First-principles data

With r²SCAN, intrinsic part, bands filled at 300 K, we obtain for Nb2ReO3 (#123) (remark: without its moments) a spin Hall conductivity σSH from the r2SCAN meta-GGA of -343 ħ/e S/cm and a collinear spin Hall conductivity from r2SCAN with spins parallel to the spin current of 209 ħ/e S/cm.
Calculations on the (101) surface of Sr2LuTaS6 (P21/c) with r2SCAN meta-GGA yield a surface energy γ of 0.51 J/m^2.
Measurements on NiS (phase not stated) find a bulk modulus of 156 GPa. Calculations on NiS (#221) with a learned potential, Reuss's bound at 300 K, on a structure that the potential relaxed and DFT didn't yield a Reuss-averaged bulk modulus BR at 300 K (ML potential) of 99.5 GPa.
Calculations on Ag2HgThTi4O12 (#71) with r²SCANh, of the electrons alone, at long wavelengths yield a birefringence δ of 0.140 and a refractive index (RI) of 2.553.
With r2SCAN meta-GGA, we obtain for perovskite GdScO3 a wavenumber of the lowest optical phonon at the Γ point of 84 cm^-1.
With r2SCAN meta-GGA, we obtain for Hf4TaNbAl2 (#38) an enthalpy of formation of -0.22 eV/atom.
With HSE06 hybrid DFT, we obtain for YBeSiN3 (#9) a calculated direct gap Eg^dir of 3.09 eV and a bandgap calculated with spin–orbit coupling (SOC) of 2.83 eV.
With a fit to the RPA's screening (on r²SCAN's bands), we obtain for BeGeAs2 (#122) a reciprocal screening length of 1.23 Å⁻¹.
Calculations on K4AuI3 (#65) with r²SCAN+rVV10 yield a bulk modulus K of 14 GPa.
Calculations on MgS (#216) (temperature: 300) with r²SCAN+rVV10 yield a lattice thermal conductivity along the most conductive direction at 300 K (BTE, r2SCAN) of 42.00 W/mK, a κL (avg., isotopically pure, 300 K, r2SCAN-BTE) of 44.37 W/mK, a r2SCAN BTE 4ph share of heat-carrying phonon scattering at T = 300 K of 11.9 %, a MFP below which phonons contribute 50% of κ_lat at 300 K (r²SCAN, BTE) of 61.9 nm, a lattice thermal conductivity along the a axis at 300 K from the Boltzmann transport equation with r2SCAN of 42.00 W/mK and a κL along b at 300 K (r2SCAN, phonon BTE) of 42.00 W/mK.
Calculations on Cu12ZnAl2GeS16 (#121) with r2SCAN meta-GGA yield a mass per unit volume of 4.25 g/cm3, an energy relative to competing phases of 16 meV atom⁻¹, an E_coh of 3.86 eV/atom and a Fermi-level density of states of 0.71 per eV per atom.
Calculations on CsRbLuGaO4 (#82) with r²SCANh yield a calculated band gap of 4.64 eV.
With r2SCAN meta-GGA, we obtain for CaInF3 (R-3c) a mass per unit volume of 4.07 g/cm3 and an E_coh of 4.58 eV/atom.
With r2SCAN meta-GGA, we obtain for the (100) NaSbSe2 surface (#227) a surface energy γ of 0.15 J/m^2.
With GW (G0W0@r²SCAN), we obtain for RbInBr2 (#62) (start: r²SCAN) a calculated band gap of 1.96 eV.
With r2SCAN meta-GGA, we obtain for CoGe (#191) a G-modulus of 105 GPa and a modulus of elasticity of 264 GPa.
Calculations on VF2 (P42/mnm) with r²SCAN+U yield a bulk modulus K of 106 GPa.
Calculations on PbBiFeTiO6 (#146) with r²SCAN+U yield a calculated direct gap Eg^dir of 2.51 eV and a bandgap calculated with spin–orbit coupling (SOC) of 2.42 eV.
With Boltzmann equation in the hybrid HSE06, we obtain for Ni(ClO3)2 (#14) (temperature: 300) (remark: without scattering by spins) a directionally averaged HSE06 κL at 300 K of 2.3 W/mK, a LTC in the most thermally resistive direction at 300 K from the phonon Boltzmann equation at the HSE06 level of 1.53 W/mK and a highest-to-lowest directional ratio of lattice thermal conductivity κl at 300 K obtained by solving the BTE with HSE06 of 1.98.
With r2SCAN meta-GGA, we obtain for the (01-12) surface of Ba4Pb3Ti4Nb4O24 (P-3m1) an electron work function of 3.41 eV.
Calculations on Nb3SiC (#63) with r2SCAN meta-GGA yield a mass per unit volume of 7.35 g/cm3, an E_coh of 7.03 eV/atom and a Fermi-level density of states of 0.443 per eV per atom.
With HSE06 hybrid DFT, we obtain for ZnTcO3 (#29) a calculated direct gap Eg^dir of 2.77 eV.
Calculations on the (010) KSbSe2 surface (#9) with r²SCAN+rVV10 yield an ionization potential (IP) of 4.93 eV.
Calculations on Ru4Os5Ga3Al3Si9 (#2) with DFT (PBEsol) yield an energy relative to competing phases of 6 meV atom⁻¹.